tetragonal CuAgCl<sub>2</sub> in P-4m2; DFT-PBE (remark: doubtful: the cell and its end members may not have kept one structure); energy of mixing from CuCl and AgCl in the F-43m structure: 5.237 meV/atom